DFT results

According to DFT-r2SCAN, the (301) surface of TiTa2B2 (P4/mbm) has a vacuum work function of 4.0 eV.
According to r²SCAN+rVV10, Cu₇Ni₃ (No. 166) has an E_form of 0.0 eV/atom.
According to r²SCAN+rVV10, Hf6NiSb2 (P-62m) has a density ρ of 12.50 g/cc, a decomposition energy (negative if stable) of -68 meV/atom, an E_coh per atom of 6.19 eV/atom and a density of states at the Fermi energy of 0.53 per eV per atom.
At the DFT-r2SCAN level, the (201) surface of Ta4GaSi (P4/mcc) shows a γ_surf of 2.8 J/m².